DFT results

| Formula | System | Method | Net spin moment (charge -1) [μB] |
|---|---|---|---|
| monoclinic hafnium dioxide | Li(i)–Ba(Hf) pair | hybrid DFT (HSE06) | 0 |